First-principles data

An In atom (bonded to 6 O; 2.60 Å from the defect) at interstitial H (charge +1; as a hydroxyl; nearest metals Zn at 2.4 Å, Zn at 2.6 Å, In at 2.6 Å, In at 2.8 Å and In at 3.0 Å) in non-crystalline In-Zn oxide of metal composition In:Zn = 1:1 was studied in r²SCAN (remark: such values missed their lab check, which had only other elements; a learned potential made the glass), where its ¹¹⁵In C_Q equals -139 MHz and its electric field gradient asymmetry parameter equals 0.51. Within r²SCAN, an In atom (bonded to 6 O at 2.13 to 2.36 Å) in non-crystalline In-Ga oxide of metal composition In:Ga = 3:1 (defect-free quenched configuration #2) (remark: such values missed their lab check, which had only other elements; a learned potential made the glass) is found to have a ¹¹⁵In C_Q of 190 MHz and an electric field gradient asymmetry parameter of 0.87.